| formula | symmetry | method | calculated band gap [eV] |
|---|---|---|---|
| AcTeI | P2$_1$/c | HSE06 | 2.60 |
| ScRuPdAl | F$\bar{4}$3m | r2SCAN | 0.00 |